Simulation summary

r²SCAN molecular dynamics run on β-phase Si3N4(0001), clean and reconstructed, one impact of a neutral 5 eV Cl atom, θ = 0° from the surface normal, impact parameter b = 1.78 Å (N, depth 0.8 Å) and 0.46 Å (Si, depth 1.9 Å), T_slab = 0 K, depth = 0 at the topmost host atom, negative above (remark: one trajectory, not a mean) finished: depth of the projectile (at 1.3 fs) = -2.13 Å, depth of the projectile (at 12.9 fs) = -1.50 Å, depth of the projectile (at 24.1 fs) = -0.87 Å, depth of the projectile (at 35.8 fs) = -0.25 Å, depth of the projectile (at 47.1 fs) = 0.15 Å, depth of the projectile (at 61.1 fs) = 0.12 Å